compound  space group  system  theory  remark  result
BiF5Ni  C2/c, no. 15  Pb at the Bi position (Pb_Bi), site fraction 1/4  vdW-DF2  not the ground state  net spin moment of the cell 7 μB; largest spin moment on one atom 1.613 μB
As2GeMg2P2Si  C2, no. 5  -  GLLB-SC  -  mean electron effective mass 0.60 m_e
ordered In0.4Al0.6As  Cm, no. 8  -  r2SCAN  -  calculated band gap 1.40 eV
BiSb2Te4  R-3m, no. 166  atomically thin sheet, 1 monolayer  LDA  -  calculated band gap 0.00 eV
Ag4Se5Sn  I4/m, no. 87  -  r2SCAN  -  formation energy -0.19 eV/atom
C  Fd-3m  neutral O interstitial, 54-atom cell  r2SCAN  -  largest shift of a host atom 0.386 Å
InLa6Zn  I4/mmm, no. 139  (100) facet, film 5.3 angstroms in thickness  PBEsol  -  work function 3.11 eV
Ba2Cr2Cu2S5Te  Pm, no. 6  -  r2SCAN  -  volume 22.2 Å³/atom
AgPdZr  I4mm, no. 107  (110) facet, film 12.3 angstroms in thickness  r2SCAN  -  density of states within about 0.2 eV of the Fermi level 0.572 states/eV per atom
Al5As2P2Sb  Cm, no. 8  -  PBEsol  doubtful  mean electron effective mass 0.32 m_e
chalcopyrite AgAlTe2  -  Ga at the Ag position (Ga_Ag), site fraction 1/8  HSE06  -  substitution energy 1.25 eV
Mn  Pm-3n, no. 223  (111) facet, film 6.6 angstroms in thickness  PBEsol  doubtful  surface energy 3.20 J/m2
CoSe4V2  C2/m, no. 12  -  PBEsol+DMFT  -  largest lasting moment of a d shell in the paramagnet 0.647 μB; largest instantaneous moment of a d shell 1.969 μB; mass enhancement of the quasiparticles 1.862
Mo3Se5Te3Ti  P1, no. 1  neutral Se interstitial (Se_i), supercell size: 24 atoms, reference: pure elements  MS-PBEl  doubtful: it includes the strain energy of another functional's geometry  formation energy 2.09 eV
Cu2MgO3  Pmmn, no. 59  As at the O position (As_O) (4-fold site), site fraction 1/24  SOGGA11  -  density of states within about 0.4 eV of the Fermi level 0.389 states/eV per atom
Al6CoRh3Ru2  I4/mmm, no. 139  neutral vacant Rh site (Va_Rh) (8-fold site), periodic cell with 24 atoms  r2SCAN  -  density of states within about 0.4 eV of the Fermi level 0.300 states/eV per atom